Simulation summary

* V3O3(PO4) in R3m: r²SCAN+U (remark: has imaginary modes) min. phonon freq. (imag. as negative) -60 cm-1, phonon cutoff frequency 1148 cm-1, highest Γ-point LO phonon wavenumber 1148 cm-1
* Sr3Lu4O9 in R32, electrons as charge carriers: r²SCAN with spin–orbit coupling S (900 K, doping 1e+18 cm⁻³) -544 uV/K, S (900 K, doping 1e+19 cm⁻³) -347 uV/K, S (900 K, doping 1e+20 cm⁻³) -163 uV/K, S (900 K, doping 1e+21 cm⁻³) -23 uV/K